When H2O adsorbed on α-cristobalite SiO2(101) with 4.9 NH2 per nm² (molecular adsorption, coverage 0.61 nm⁻²) is calculated with rev-vdW-DF2//r2SCAN+rVV10 (remark: not checked against measurements; the surface is metastable, as it has a lower form), the adsorption energy E_ads (negative = exothermic) is -0.50 eV.
When Ir(EtCp)(chd) adsorbed on Ir(211) precovered with 7.7 O per nm² (1.82 nm² cell, chd: 1,3-cyclohexadiene) is calculated with r2SCAN+rVV10//rev-vdW-DF2 (remark: the same calculation in rev-vdW-DF2 missed its lab check on clean surfaces), the E_ads (negative if bound) is -2.31 eV.
We ran ωB97M-V//r2SCAN+rVV10 on adsorbed TaI5 on hydroxylated alpha-Al2O3(0001), 15.3 bridging OH/nm² (molecular adsorption, coverage 0.73 nm⁻²) (remark: not checked against measurements; a bond of the surface opens) and found that its adsorption energy E_ads (negative = exothermic) is -1.77 eV.
We ran ωB97M-V//r2SCAN+rVV10 on AlHMe2 adsorbed on amorphous HfO2 with 6.7 OH per nm² (coverage 0.84 per nm², intact) (remark: not checked against measurements; one small patch, and a learned potential made the glass; counts from the monomer, though the vapour can be largely dimers) and found that its adsorption energy E_ads (negative = exothermic) is -2.13 eV.
When ZnMe2 adsorbed on bare RuAl(110) (coverage 1.00 per nm², intact) is calculated with vdW-DF2 (remark: the same calculation in r2SCAN+rVV10 missed its lab check; at best metastable, as a reacted form is lower in r2SCAN+rVV10), the adsorption energy E_ads (negative = exothermic) is -0.68 eV.
We ran ωB97M-V//r2SCAN+rVV10 on AlEt3 adsorbed on Ge(100)-(2×1), with one H on each dimer atom (molecular adsorption, coverage 0.78 nm⁻²) (remark: not checked against measurements; counts from the monomer, though the vapour can be largely dimers) and found that its adsorption energy E_ads (negative = exothermic) is -0.81 eV.
We ran rev-vdW-DF2 on the C6H6 adsorbate on Ru(10-15) (remark: this method missed its lab check) and found that its E_ads (negative if bound) is -2.53 eV and its formation energy w.r.t. CH4(g) + H2(g) is 3.83 eV.
We ran HSE06-D3//r2SCAN+rVV10 on GaEt3 adsorbed on hydroxylated hexagonal La2O3(0001), with 10.0 OH per nm² (molecular adsorption, coverage 0.83 nm⁻²) (remark: not checked against measurements; one of several forms of this termination; the surface is metastable, as it has a lower form) and found that its adsorption energy E_ads (negative = exothermic) is -1.95 eV.